Within r²SCAN on an unrelaxed geometry taken from a crystal, gaseous Mo(iPr-amd)(C3H7N)Cl3 (C3H7N has SMILES CC(C)[N-2]) (from the crystal with space group P21/c, 8 formula units per primitive cell, hypothetical packing copied from the W analogue, an ordered model of a disordered crystal) is found to have an energy of the S = 1 state relative to the S = 0 state of 148 kJ/mol.
gaseous Cr(C16H22Si2) (C16H22Si2 has SMILES C[Si](C)(c1ccccc1)[Si](C)(C)c1ccccc1) (from the crystal with space group Pnma, 4 formula units per primitive cell) was studied in r²SCAN on an unrelaxed geometry taken from a crystal, where its energy of the S = 1 state relative to the S = 0 state equals 122 kJ/mol and its energy of the S = 2 state relative to the S = 0 state equals 325 kJ/mol.